Within r2SCAN molecular dynamics, the recoil ejection of HfBr2 from the surface of monoclinic HfO2 (-111) slab, initially bare and then modified by exchanging O for 2 Br (3.1 per nm²) (E_kick = 30.62 eV away from the surface along its normal, on HfBr2 as a whole incl. bridging ligands, single run, 4 Hf-O and 3 Br-Hf anchoring bonds, Hf 2.50 Å below the topmost atom, 1.31 nm² cell, 0 K, fragment tracked as kicked atoms with attached ligands, dissociated ones removed) is found to have a departing fragment's kinetic energy normal to the surface at 312.98 fs of 2.62 eV. The recoil ejection of AlCl from the surface of bare α-Al2O3(0001) treated so that O is replaced by 2 Cl (5.1 per nm²) (kick along the outward normal to the group fragment of 1 Al and 1 Cl as a whole with ligands that it shared with its neighbours, which has 2 Al-O, 2 Al-Cl and 1 Cl-Al bonds to the surface and whose Al lies 4.32 Å below the highest atom, 1.37 nm² cell at 0 K, one trajectory after a recoil of 9.972 eV, the departing fragment being the kicked atoms with any ligands that hung on them, less any that have broken away) was studied in r2SCAN molecular dynamics (remark: may be off, as the trajectory didn't conserve energy well), where its departing fragment's kinetic energy normal to the surface at 9.49 fs equals 8.25 eV, its departing fragment's kinetic energy normal to the surface at 21.61 fs equals 5.34 eV, its departing fragment's kinetic energy normal to the surface at 35.12 fs equals 3.27 eV, its departing fragment's kinetic energy normal to the surface at 53.47 fs equals 1.53 eV, its departing fragment's kinetic energy normal to the surface at 87.62 fs equals 0.35 eV and its departing fragment's kinetic energy normal to the surface at 124.42 fs equals 0.70 eV. The recoil ejection of CuN from the surface of N-modified Cu(111) (4.6 N nm⁻² added to the bare surface) (outward-normal kick to the whole CuN group incl. shared ligands, 8 Cu-Cu, 1 Cu-N and 3 N-Cu bonds to the surface, Cu 0.27 Å below the highest atom, 0.66 nm² cell, 0 K, single trajectory at 8.228 eV recoil, departing fragment = kicked atoms plus ligands still attached, minus any that broke away) was studied in r2SCAN molecular dynamics, where its departing fragment's kinetic energy normal to the surface at 12.98 fs equals 7.22 eV, its departing fragment's kinetic energy normal to the surface at 25.29 fs equals 5.33 eV, its departing fragment's kinetic energy normal to the surface at 40.85 fs equals 3.08 eV, its departing fragment's kinetic energy normal to the surface at 61.94 fs equals 1.74 eV, its departing fragment's kinetic energy normal to the surface at 87.2 fs equals 1.30 eV and its departing fragment's kinetic energy normal to the surface at 118.08 fs equals 0.80 eV.